DFT results

At the MACE-MPA-0 (machine-learned potential) level, the scandium zinc silicide Sc2ZnSi2 in #127 shows a formation energy of -0.65 eV per atom. At the DFT-PBEsol level, the barium magnesium germanide BaMgGe in #62 shows a formation energy of -0.54 eV per atom. When ZnSnAs2 (I-42d) is measured, the formation enthalpy is -58.6 kJ/mol, or -0.152 eV/atom. According to MS1, chalcopyrite ZnSnAs2 in #122 has a formation energy of -0.18 eV per atom. According to DFT-HSE06, intermetallic RuCu5 in #155 (remark: doubtful: it includes the strain energy of another functional's geometry) has a formation energy of 0.25 eV per atom. According to revTPSS, the barium strontium indium oxide BaSr2InO in #123 has a formation energy of -1.29 eV per atom. At the PET-MAD-S 1.6 (machine-learned potential) level, NaBaSF in #129 shows a formation energy of -2.68 eV per atom. At the DFT (LDA) level, Zn2HfO4 in C2/m (remark: doubtful: it includes the strain energy of another functional's geometry) shows a formation energy of -2.60 eV per atom. At the PET-MAD-S 1.6 (machine-learned potential) level, BaCa2Sr3F6 in C2/m shows a formation energy of -3.07 eV per atom. According to optB86b-vdW, the scandium aluminum gallium nitride Sc4AlGaN2 in #187 has a formation energy of -1.30 eV per atom. At the MS-B86bl level, intermetallic Sc2ZrZn in #123 shows a formation energy of -0.20 eV per atom. According to DFT-r2SCAN, the cobalt gallium germanide Co4Ga3Ge in #123 has a formation energy of -0.13 eV per atom. At the r2SCAN+D4 level, Cs3TeO4F in #215 shows a formation energy of -1.84 eV per atom.